[PET-OMAD-S (machine-learned potential)] wurtzite BeO, Ge_Be defect, 1/36 substitution: substitution energy = 6.3 eV
[HSE06+D3(BJ)] RhTe6Cl3 (R-3c), S substituting for Cl, 1 in 12: computed largest E_g near the Fermi energy = 1.546 eV, computed gap between the highest occupied and lowest unoccupied levels = 0.000 eV
[SOGGA] hexagonal Co3Mo3Nb (P-6m2, No. 187): electronic DOS in a window of about ±0.4 eV centered on the Fermi energy = 1.063 states/eV per atom, formation energy referenced to the P6/mmm phases of Mo4Co3 and Nb4Co3 = -29.02 meV/atom
[r2SCAN-L] tetragonal InCo4Se8 (I-4m2, No. 119), S_Se defect (3-fold site), 1/16 substitution: substitution energy = -0.1 eV